Calculated properties

SnTlBr$_{3}$ (space group Cmcm), Cl substituting for Br (Cl$_{Br}$) (4-fold site), 1 in 18 by HSE06 → calculated largest gap near E$_{F}$ 2.492 eV, calculated HOMO-LUMO energy gap ΔE$_{HL}$ 2.492 eV
NaKTeBr$_{6}$ (space group P312) by LDA (remark: doubtful) → hole conductivity effective mass (directional harmonic mean) 3.729 mₑ
SrGe2As2 (space group R-3m), sheet, 1 layer by LDA → E$_{f}$ -0.30 eV per atom
Ag$_{3}$AuZn (space group Cm) by MACE-MPA-0 (machine-learned potential) → G$_{VRH}$ 19.52 GPa, VRH Young's modulus 54.54 GPa, highest zone-center phonon frequency of the computed cell 146.6 1/cm, Voigt-Reuss-Hill Poisson ratio ν$_{VRH}$ 0.397, longitudinal wave speed c$_{L}$ in a polycrystal 3.193 km s⁻¹, speed of sound (shear waves, polycrystal) 1.319 km s⁻¹